Computed values

Formula	Symmetry	System	Method	Remark	Result
Mg2Sn5	P4/mbm	lead substituting for tin (site 1 of 2), 5% Pb	PBEsol	doubtful	mean density of states in a window of roughly ±0.4 eV centred on EF 0.486 states/eV per atom
AgAuPdSn	P3m1	(11-20) surface plane, 6.2 Å film	r2SCAN+D3(BJ)+SOC	-	mean density of states in a window of roughly ±0.2 eV centred on EF 0.357 states/eV per atom
Hf2FeCu	Fm-3m	-	HSE06	-	mean density of states in a window of roughly ±0.2 eV centred on EF 0.555 states/eV per atom; spin polarization around the Fermi energy -14.75 %; largest local magnetic moment (spin contribution) 2.023 μB
BaCaZn	P4/mmm	strontium substituting for barium, 25% Sr	WC	-	mean density of states in a window of roughly ±0.4 eV centred on EF 0.909 states/eV per atom
BaH4O3	Pmc2_1	neutral oxygen self-interstitial, 32-atom cell	HSEsol	-	calculated maximum bandgap in the neighbourhood of the Fermi energy 5.674 eV; calculated highest occupied to lowest unoccupied eigenvalue gap 5.674 eV
RhPt3In	-	(001)-cut slab, about 8 Å thick ({110} on the underlying tetragonal axes), with Al for the outermost In	rev-vdW-DF2	-	calculated band gap 0.0 eV
InAgCu6Ni4Sn4	C2/m	-	r2SCAN	-	volume 15 Å³ per atom
Ru3Rh	Imm2	(100) surface, 6.7 Å film	r2SCAN+SOC	doubtful: it includes the strain energy of another functional's geometry	γ_surf 3.4 J/m²
Ga4N3As	Cm	-	OFR2	-	mean density of states in a window of roughly ±0.4 eV centred on EF 0.060 states/eV per atom
SrAs	Immm	(1 0 0) surface plane, 6.9 Å film	HSE06	-	calculated band gap 0.3 eV
AuAgCuIn	P3m1	-	r2SCAN+SOC	doubtful: it includes the strain energy of another functional's geometry	formation enthalpy 0.1 eV atom⁻¹
Ba2MgAu	P4/mmm	(110) surface, 11.4 Å film	SCAN+rVV10	-	mean density of states in a window of roughly ±0.2 eV centred on EF 0.959 states/eV per atom
LiCaBi	Pnma	(1 0 0) surface plane, 11.5 Å film	mBEEF	doubtful: the cell's symmetry or starting geometry may have kept it from a lower structure	ionisation energy 3.6 eV
Nb3W3Mo	Cm	-	r2SCAN	-	cell length a 4.546 Å; lattice parameter b 3.210 Å; c 16.11 Å
Ti10Ga6C	P-31m	tantalum substituting for titanium (site 1 of 3), 5% Ta	mBEEF	-	mean density of states in a window of roughly ±0.4 eV centred on EF 0.841 states/eV per atom
Ca2Pd2Ge	C2/c	(100) surface, 9.4 Å film	r2SCAN	-	γ_surf 0.9 J/m²
Y5Si3	P63/mcm	Cd substituting for Si, 1 in 18	PBEsol	-	mean density of states in a window of roughly ±0.4 eV centred on EF 0.737 states/eV per atom
InGa2Te4	I-42m	-	rev-vdW-DF2	doubtful: it includes the strain energy of another functional's geometry	formation enthalpy -0.2 eV atom⁻¹
Sr2HfS4	Pbam	(1 0 0) surface plane, 7.3 Å film	rev-vdW-DF2	-	ionisation energy 5.0 eV
Ti3NbFe2	P4/mmm	(1 1 0) surface plane, 8.3 Å film	HSE06	-	work function Φ 4.4 eV
Ag3TeSe3Cl	R3m	-	TASK	-	calculated band gap 1.7 eV
Mn2CoAl	F-43m	indium substituting for cobalt, 1 in 8	AM05	doubtful: it includes the strain energy of another functional's geometry	energy of substitution 1.3 eV
NiGaO3	R-3	-	PET-OMat-S (machine-learned potential)	-	frequency of the lowest Γ-point optical mode (negative values denote imaginary frequencies) 154.7 cm⁻¹
LaScIn	P4/nmm	(0 0 1) surface plane, 7.8 Å film	r2SCAN	-	average nearest-neighbour interatomic distance 3.192 Å; geometric slab thickness excluding atomic radii 5.169 Å; minimum atomic pair distance r_min 3.037 Å
Pt7AlGe2	I4/mmm	(1 0 0) surface plane, 6.0 Å film	r2SCAN	-	work function Φ 5.0 eV
Mg3PdGa2Al3	P31m	neutral Mg vacancy, 27-atom cell, from the pure elements	r2SCAN	-	E_form 1.5 eV
M'-YTaO4	P2/c	Ca substituting for Y, 1 in 4	r2SCAN+D3(BJ)-ATM	-	total spin moment per cell 0.948 μB; largest local magnetic moment (spin contribution) 0.073 μB
Cs3MnI5	I4/mcm	neutral iodine self-interstitial, 36-atom cell, from the pure elements	PBEsol	-	E_form 0.1 eV
Cs2PbSbH	P21/m	(010) surface, 9.3 Å film	r2SCAN	-	γ_surf 0.3 J/m²
Mg6CdZnO8	C2/m	-	MACE-MPA-0 (machine-learned potential)	-	polycrystalline shear modulus in the Voigt-Reuss-Hill approximation 82.88 GPa; modulus of elasticity (Hill average) 209.3 GPa; νH 0.263
Ca5AuZn4	P4/mmm	-	PET-MAD-S 1.6 (machine-learned potential)	-	volume 24 Å³ per atom
Ag3CuF8	R-3m	-	PBEsol	-	largest local magnetic moment (spin contribution) 0.659 μB